DFT results

Within ωB97M-V//ωB97X-D3(BJ), the gas-phase dissociative ionization e⁻ + SiHBrI → SiHI + Br⁺ + 2 e⁻ (remark: not checked against measurements) is found to have a thermochemical threshold energy at 0 K of 14.18 eV.

Cl-atom loss on electron ionization of gaseous SiCl2BrI (products: SiClBrI⁺ + Cl + 2 e⁻) was studied in B2GP-PLYP-D3(BJ)//ωB97X-D3(BJ) (remark: not checked against measurements), where its thermochemical threshold energy at 0 K equals 11.89 eV.

Within CCSD(T)//ωB97X-D3(BJ), Cl atom elimination from CdCl2 upon gas-phase electron capture to leave the CdCl⁻ anion (remark: not checked against measurements) is found to have a thermochemical threshold energy at 0 K of 1.48 eV.

Within CCSD(T)//ωB97X-D3(BJ), the electron-induced heterolytic dissociation TeH(CF3) → TeH⁻ + CF3⁺ in the gas phase (remark: not checked against measurements) is found to have a thermochemical threshold energy at 0 K of 9.18 eV.

Within ωB97M-V//ωB97X-D3(BJ), the gas-phase dissociative electron attachment e⁻ + Hf(OMe)4(PH3) → Hf(OMe)3(PH3) + OCH3⁻ (remark: not checked against measurements) is found to have a thermochemical threshold energy at 0 K of 3.59 eV.

Within ωB97M-V//ωB97X-D3(BJ), the gas-phase dissociative ionization e⁻ + Sb(NMe2)2 → Sb(NMe2) + NMe2⁺ + 2 e⁻ (remark: not checked against measurements; a ground state's spin is unsure; the ion is taken intact, though it has a lower isomer) is found to have a thermochemical threshold energy at 0 K of 10.89 eV.

Cl-atom loss on electron ionization of gaseous WF4Cl (products: WF4⁺ + Cl + 2 e⁻) was studied in ωB97M-V//ωB97X-D3(BJ) (remark: not checked against measurements), where its thermochemical threshold energy at 0 K equals 12.23 eV.

Within ωB97M-V//ωB97X-D3(BJ), the gas-phase dissociative electron attachment e⁻ + Te(NHMe)2 → Te(NHMe) + NHMe⁻ (remark: not checked against measurements) is found to have a thermochemical threshold energy at 0 K of 1.62 eV.

Within PBE0-D3(BJ)//ωB97X-D3(BJ), the dissociative (e,2e) reaction of gas-phase PH2Br leading to neutral PHBr and the H⁺ ion (remark: not checked against measurements) is found to have a thermochemical threshold energy at 0 K of 16.76 eV.

the gas-phase ion-pair formation e⁻ + PtCp(OH) → Pt(OH)⁻ + Cp⁺ + e⁻ was studied in ωB97M-V//ωB97X-D3(BJ) (remark: not checked against measurements), where its thermochemical threshold energy at 0 K equals 9.90 eV.

F atom elimination from WSF4 upon gas-phase electron capture to leave the WSF3⁻ anion was studied in PBE0-D3(BJ)//ωB97X-D3(BJ) (remark: not checked against measurements), where its thermochemical threshold energy at 0 K equals 3.15 eV.

the gas-phase dissociative ionization e⁻ + TeH(tBu) → TeH⁺ + tBu + 2 e⁻ was studied in PBE0-D3(BJ)//ωB97X-D3(BJ) (remark: not checked against measurements), where its thermochemical threshold energy at 0 K equals 10.96 eV.

Within B2GP-PLYP-D3(BJ)//ωB97X-D3(BJ), e + BH(OH) → OH + BH+ + 2e (dissociative ionization, gas phase) (remark: not checked against measurements) is found to have a thermochemical threshold energy at 0 K of 15.18 eV.

Within CCSD(T)//ωB97X-D3(BJ), e + HONO → OH + NO+ + 2e (dissociative ionization, gas phase) (parent molecule: nitrous acid) is found to have a thermochemical threshold energy at 0 K of 11.21 eV.

the gas-phase dissociative electron attachment e⁻ + CuCp(PH3) → Cu(PH3) + Cp⁻ was studied in r²SCAN-D4//ωB97X-D3(BJ) (remark: not checked against measurements), where its thermochemical threshold energy at 0 K equals 1.94 eV.

F-atom loss on electron ionization of gaseous C5F10O (products: (CF3)2CFC(O)CF2⁺ + F + 2 e⁻) (parent molecule: perfluoro(3-methyl-2-butanone)) was studied in r²SCAN-D4//ωB97X-D3(BJ), where its thermochemical threshold energy at 0 K equals 13.98 eV.

the electron-induced heterolytic dissociation FeBr(CO) → FeBr⁻ + CO⁺ in the gas phase was studied in B2GP-PLYP-D3(BJ)//ωB97X-D3(BJ) (remark: not checked against measurements), where its thermochemical threshold energy at 0 K equals 14.34 eV.

Within PBE0-D3(BJ)//ωB97X-D3(BJ), F-atom loss on electron ionization of gaseous AlHF (products: AlH⁺ + F + 2 e⁻) (remark: not checked against measurements) is found to have a thermochemical threshold energy at 0 K of 13.39 eV.

Within CCSD(T)//ωB97X-D3(BJ), the AsH3⁺ + Al + 2e⁻ fragmentation channel of gas-phase Al(AsH3) under electron ionization (remark: not checked against measurements) is found to have a thermochemical threshold energy at 0 K of 9.87 eV.

the electron-induced dipolar dissociation of gaseous GeCl2(NH2) into GeCl2⁺ and NH2⁻ was studied in PBE0-D3(BJ)//ωB97X-D3(BJ) (remark: not checked against measurements), where its thermochemical threshold energy at 0 K equals 11.14 eV.

the gas-phase ion-pair formation e⁻ + GeCpMe3 → GeMe3⁺ + Cp⁻ + e⁻ was studied in B2GP-PLYP-D3(BJ)//ωB97X-D3(BJ) (remark: not checked against measurements), where its thermochemical threshold energy at 0 K equals 7.29 eV.

the gas-phase DEA pathway from BCl(AsH3) to Cl plus a B(AsH3)⁻ ion consisting of weakly bound subunits was studied in PBE0-D3(BJ)//ωB97X-D3(BJ) (remark: not checked against measurements; the neutral has a lower form), where its thermochemical threshold energy at 0 K equals 3.93 eV.

Within CCSD(T)//ωB97X-D3(BJ), the CoF + H⁻ channel of DEA to gaseous CoHF (remark: not checked against measurements; a ground state's spin is unsure) is found to have a thermochemical threshold energy at 0 K of 2.34 eV.

Within ωB97M-V//ωB97X-D3(BJ), the gas-phase ion-pair formation e⁻ + Ge(OH)(OiPr) → Ge(OH)⁻ + OiPr⁺ (rearranged) + e⁻ (remark: not checked against measurements) is found to have a thermochemical threshold energy at 0 K of 9.05 eV.